Computed values

- TaWSe4 in P-6m2, arsenic-on-selenium substitution (As_Se) (next to 3 W), 2.78% As-doped, under +0.5% (0001) epitaxial strain: DFT (LDA) (remark: doubtful: the cells may differ in a second way, such as a distortion that only some of them made, so their differences needn't come from the stated change) near-Fermi-level density of states (DOS, window half-width ≈ 0.4 eV) 0.400 states/eV per atom
- FeCo7 in P4/mmm, gold-on-cobalt substitution (Au_Co) (site 2 of 4), dopant: Au, 7.14%: DFT-PBEsol near-Fermi-level density of states (DOS, window half-width ≈ 0.4 eV) 1.153 states/eV per atom, spin polarization around the Fermi energy -56.67 %, total spin magnetic moment of the cell 26.04 μB, maximum spin magnetic moment on a single atom 2.474 μB
- Li3Mg2 in P3m1, copper-on-lithium substitution (Cu_Li) (site 2 of 6), 1 of 24 replaced: PBE+D3(BJ) near-Fermi-level density of states (DOS, window half-width ≈ 0.4 eV) 0.414 states/eV per atom
- La2PtAu in Amm2, strontium-on-lanthanum substitution (Sr_La) (next to 3 Au and 4 Pt), dopant: Sr, 8.33%: DFT-PBE near-Fermi-level density of states (DOS, window half-width ≈ 0.4 eV) 0.783 states/eV per atom
- Nb4Se5S3, sheet: DFT-PBE near-Fermi-level density of states (DOS, window half-width ≈ 0.4 eV) 0.652 states/eV per atom
- Pb5Sb in R32, neutral Pb vacancy (next to 10 Pb and 2 Sb), 24-atom cell: optB88-vdW near-Fermi-level density of states (DOS, window half-width ≈ 0.4 eV) 0.542 states/eV per atom
- rhombohedral GST-124, neutral antisite antimony on the tellurium sublattice (Sb_Te) (next to 3 Ge and 3 Te), supercell of 28 atoms: DFT (LDA) near-Fermi-level density of states (DOS, window half-width ≈ 0.4 eV) 0.476 states/eV per atom
- PtNiAl3 in Cm, under -0.5% of biaxial strain in the (11-20) plane: revPBE near-Fermi-level density of states (DOS, window half-width ≈ 0.4 eV) 0.238 states/eV per atom
- Te in Pm-3m: DFT (LDA) near-Fermi-level density of states (DOS, window half-width ≈ 0.4 eV) 0.581 states/eV per atom
- Ag6Pb6Au2BiSb in Amm2: DFT-PBE near-Fermi-level density of states (DOS, window half-width ≈ 0.4 eV) 0.369 states/eV per atom
- SnReS3Se in P3m1: DFT (LDA) near-Fermi-level density of states (DOS, window half-width ≈ 0.4 eV) 0.471 states/eV per atom
- PtSeTe in P3m1, indium-on-platinum substitution (In_Pt), 1 of 9 replaced: DFT-PBE near-Fermi-level density of states (DOS, window half-width ≈ 0.4 eV) 0.285 states/eV per atom
- NbSi2C3 in I-4m2, neutral carbon vacancy (V_C) (next to 2 Nb and 2 Si), supercell of 30 atoms: DFT-PBE (remark: doubtful) near-Fermi-level density of states (DOS, window half-width ≈ 0.4 eV) 0.301 states/eV per atom
- LaYAl6 in P-6m2, neutral Al interstitial, 48-atom cell: SCAN near-Fermi-level density of states (DOS, window half-width ≈ 0.4 eV) 0.286 states/eV per atom
- Ta2W in P4/mmm, neutral Ta vacancy (next to 8 W), 24-atom cell: DFT-PBE near-Fermi-level density of states (DOS, window half-width ≈ 0.4 eV) 1.045 states/eV per atom
- Ti2GeSi3 in C2, As substituting for Si (next to 5 Si and 5 Ti), 5.56% As: DFT (LDA) near-Fermi-level density of states (DOS, window half-width ≈ 0.4 eV) 0.348 states/eV per atom
- Ti2SSe3 in P3m1: DFT-PBE near-Fermi-level density of states (DOS, window half-width ≈ 0.4 eV) 0.411 states/eV per atom
- fcc gold: DFT-PBE near-Fermi-level density of states (DOS, window half-width ≈ 0.4 eV) 0.312 states/eV per atom, directionally averaged bare plasma frequency 8.753 eV, direction-averaged resistivity scaling figure of merit (ρ_0λ) 8.640 10⁻¹⁶ Ω m²; vs measured: plasma energy 8.89 eV (Drude fit to optical data)
- Ga2CO in P3m1, phosphorus-on-carbon substitution (P_C), 1 of 9 replaced: DFT-PBEsol near-Fermi-level density of states (DOS, window half-width ≈ 0.4 eV) 0.101 states/eV per atom
- NbTaTi2Si4 in Pmmm, Ge substituting for Si (site 2 of 2), 1 in 16: DFT-PBEsol near-Fermi-level density of states (DOS, window half-width ≈ 0.4 eV) 0.511 states/eV per atom
- fcc copper, substitutional zinc (Zn_Cu), 1 of 27 replaced: DFT (LDA) (remark: doubtful) near-Fermi-level density of states (DOS, window half-width ≈ 0.4 eV) 0.268 states/eV per atom
- WTiO4 in Cmmm: revPBE (remark: doubtful: the average over energy may be far from the value at the Fermi level itself, and can even change the other way) near-Fermi-level density of states (DOS, window half-width ≈ 0.4 eV) 0.546 states/eV per atom
- Pt4S2Se3Te3 in P3m1, chlorine-on-sulfur substitution (Cl_S) (site 1 of 2), dopant: Cl, 25%: r2SCAN+D3(BJ) near-Fermi-level density of states (DOS, window half-width ≈ 0.4 eV) 0.340 states/eV per atom
- CaTaFe4 in F-43m, neutral tantalum vacancy (V_Ta), supercell of 24 atoms: DFT-PBEsol near-Fermi-level density of states (DOS, window half-width ≈ 0.4 eV) 1.019 states/eV per atom, spin polarization around the Fermi energy -16.17 %, total spin magnetic moment of the cell 23.59 μB, maximum spin magnetic moment on a single atom 1.685 μB